Simulation summary

| Formula | Space group | Case | Theory | Remark | Result |
|---|---|---|---|---|---|
| La<sub>6</sub>P<sub>5</sub>S | C2/m | neutral La monovacancy (V<sub>La</sub>) (site 2 of 2), 36-atom cell | SG4 | - | electronic DOS in a window of about ±0.4 eV centered on the Fermi energy 0.226 states/eV per atom |
| purple plague (AuAl<sub>2</sub>) | - | Rh dopant on an Al site (Rh<sub>Al</sub>), 1 in 32 | HSE06 | doubtful | electronic DOS in a window of about ±0.4 eV centered on the Fermi energy 0.296 states/eV per atom |
| Nb<sub>2</sub>V<sub>3</sub>Al | R-3m | Mo dopant on a vanadium site (Mo<sub>V</sub>), 1 in 12 | PBEsol | - | electronic DOS in a window of about ±0.4 eV centered on the Fermi energy 1.011 states/eV per atom |
| La<sub>3</sub>HfBi<sub>5</sub> | P6<sub>3</sub>/mcm | Pb dopant on a Bi site (Pb<sub>Bi</sub>) (7-fold site), 5% Pb | HISS | - | electronic DOS in a window of about ±0.4 eV centered on the Fermi energy 0.251 states/eV per atom |
| NbN | P-62m | Mo substituting for Nb (3-fold site), 1 in 18 | PBEsol | - | electronic DOS in a window of about ±0.4 eV centered on the Fermi energy 0.211 states/eV per atom |
| Rh<sub>4</sub>Cu<sub>5</sub> | I4/mmm | neutral N interstitial defect (N<sub>i</sub>), 27-atom cell | rev-vdW-DF2 | - | electronic DOS in a window of about ±0.4 eV centered on the Fermi energy 0.978 states/eV per atom |
| ZrAuGe<sub>2</sub> | C2/m | - | vdW-DF3-opt1 | - | electronic DOS in a window of about ±0.4 eV centered on the Fermi energy 0.456 states/eV per atom |
| Ir<sub>2</sub>Pt | I4/mmm | - | r2SCAN | - | electronic DOS in a window of about ±0.4 eV centered on the Fermi energy 1.153 states/eV per atom |
| TaRhCo<sub>4</sub> | F-43m | Hf dopant on a Ta site (Hf<sub>Ta</sub>), 1 in 4 | HSE06 | doubtful: the cells may be in different spin or electronic states, so their differences needn't come from the stated change | electronic DOS in a window of about ±0.4 eV centered on the Fermi energy 0.473 states/eV per atom; spin polarisation near the Fermi level -22.28 %; cell spin magnetic moment 30.56 μB; maximum spin magnetic moment on a single atom 2.114 μB |
| TiMnIr<sub>2</sub>Co<sub>2</sub>Al<sub>2</sub> | P-4m2 | neutral Co antisite on the Ti site (Co<sub>Ti</sub>), 32-atom cell | r2SCAN+rVV10 | - | electronic DOS in a window of about ±0.4 eV centered on the Fermi energy 0.257 states/eV per atom; spin polarisation near the Fermi level 42.87 %; cell spin magnetic moment 25 μB; maximum spin magnetic moment on a single atom 3.513 μB |
| La<sub>2</sub>Pd<sub>6</sub>B | R-3m | P dopant on a B site (P<sub>B</sub>), 1 in 4 | r2SCAN | - | electronic DOS in a window of about ±0.4 eV centered on the Fermi energy 0.299 states/eV per atom |
| Hf<sub>2</sub>TiNi<sub>4</sub>Ge<sub>4</sub> | Immm | - | r2SCAN | - | electronic DOS in a window of about ±0.4 eV centered on the Fermi energy 0.408 states/eV per atom |
| Hf3Cu6Ga5 | C2/m | - | PBEsol | - | electronic DOS in a window of about ±0.4 eV centered on the Fermi energy 0.407 states/eV per atom |
| Pd<sub>5</sub>ZnP | P4/mmm | neutral Pd self-interstitial (Pd<sub>i</sub>), 28-atom cell | PBEsol | - | electronic DOS in a window of about ±0.4 eV centered on the Fermi energy 0.412 states/eV per atom |
| YNi<sub>3</sub>Ga<sub>2</sub> | P6/mmm | - | r2SCAN | - | electronic DOS in a window of about ±0.4 eV centered on the Fermi energy 0.520 states/eV per atom |
| Fe<sub>2</sub>PtPdSi<sub>2</sub> | P4mm | Zn dopant on a Fe site (Zn<sub>Fe</sub>), 1 in 8 | r2SCAN | - | electronic DOS in a window of about ±0.4 eV centered on the Fermi energy 0.485 states/eV per atom; spin polarisation near the Fermi level -46.42 %; cell spin magnetic moment 12.73 μB; maximum spin magnetic moment on a single atom 2.576 μB |
| TaMo<sub>3</sub>Se<sub>8</sub> | Pmm2 | Cl dopant on a Se site (Cl<sub>Se</sub>) (site 3 of 4), 1 in 16 | GFN1-xTB (tight binding) | doubtful: the cells may differ in a second way, such as a distortion that only some of them made, so their differences needn't come from the stated change | electronic DOS in a window of about ±0.4 eV centered on the Fermi energy 0.314 states/eV per atom |
| Pt<sub>2</sub>Te<sub>3</sub> | R-3m | Cd dopant on a Pt site (Cd<sub>Pt</sub>) (next to 3 Pt and 3 Te), 1 in 16 | optB88-vdW | - | electronic DOS in a window of about ±0.4 eV centered on the Fermi energy 0.353 states/eV per atom |
| HfFeGe | P4/nmm | neutral Hf self-interstitial (Hf<sub>i</sub>), 24-atom cell | LAK | doubtful: the average over energy may be far from the value at the Fermi level itself, and can even change the other way | electronic DOS in a window of about ±0.4 eV centered on the Fermi energy 0.443 states/eV per atom |
| PbTe<sub>3</sub> | P4/nmm | Se dopant on a Te site (Se<sub>Te</sub>) (next to 6 Te), 1 in 24 | r2SCAN+rVV10+SOC | - | electronic DOS in a window of about ±0.4 eV centered on the Fermi energy 0.427 states/eV per atom |
| AlB2-type ScZn<sub>2</sub> | - | neutral Zn antisite on the Sc site (Zn<sub>Sc</sub>), 36-atom cell | r2SCAN | - | electronic DOS in a window of about ±0.4 eV centered on the Fermi energy 0.561 states/eV per atom |
| CaRhAl5 | P4/mmm | Ga substituting for Al (12-fold site), 1 in 20 | HSE06 | doubtful | electronic DOS in a window of about ±0.4 eV centered on the Fermi energy 0.296 states/eV per atom |
| TiPdNiGa | F-43m | neutral Ni antisite on the Ti site (Ni<sub>Ti</sub>), 32-atom cell | r2SCAN | - | electronic DOS in a window of about ±0.4 eV centered on the Fermi energy 0.750 states/eV per atom |
| SrCu<sub>12</sub> | C2/m | - | HSE06 | - | electronic DOS in a window of about ±0.4 eV centered on the Fermi energy 0.248 states/eV per atom |